Calculated properties

optB88-vdW predicts that the (11-20) surface of CaCu3 (R-3m) (6.2 Å film) has a specific surface energy of 1.37 J m-2.